First-principles data

Formula & Space group & Theory & Result \\
\hline
sulvanite Cu3NbS4 & P-43m & r²SCAN, on the structure from r²SCAN+rVV10 & electronic contribution to the dielectric constant (r2SCAN) 6.29 \\
CsKCoO₃ & Cmcm, no. 63 & r²SCAN+U & largest site-resolved magnetic moment 2.17 μ_B; saturation magnetization 0.00 T; energetic preference for ferromagnetism over the lowest-lying alternative ordering -29 meV per magnetic atom \\
Na₂TaNbO₆ & R3, no. 146 & DFT-HSE06 & calculated energy gap 5.89 eV \\
PrOs₄B₄ & P4₂/n, no. 86 & DFT-PBE & enthalpy of formation -0.36 eV/atom \\
CsFeO2 & Pnma & r²SCAN+U+rVV10 & calculated E_g^dir 3.69 eV \\
TlVCl₃ & P6₃/mmc, no. 194 & r²SCAN+U & ρ_calc 4.74 g/cm3; signed distance to the hull of all other phases (positive above) -23 meV/atom \\
NaLiTiO₃ & C2, no. 5 & DFT-HSE06 & volume 9.9 Å³ per atom \\
RbKGe₂Cl₆ & Pc, no. 7 & r²SCAN+rVV10 & volume 29.2 Å³ per atom \\
Tl₃CrBrCl₄ & C2, no. 5 & r²SCAN+U+rVV10 & ρ_calc 5.87 g/cm3; signed distance to the hull of all other phases (positive above) 37 meV/atom \\
RbOsOF₄ & C2/m, no. 12 & r²SCAN+rVV10 & largest site-resolved magnetic moment 1.05 μ_B; saturation magnetization 0.00 T; energetic preference for ferromagnetism over the lowest-lying alternative ordering -214 meV per magnetic atom \\
Lu4Al2O & I4/mmm & DFT-r2SCAN & total magnetic moment per atom 0.00 μB/atom \\
Li₁₁Bi₂I₅ & R3m, no. 160 & DFT-r2SCAN & total magnetic moment per atom 0.00 μB/atom \\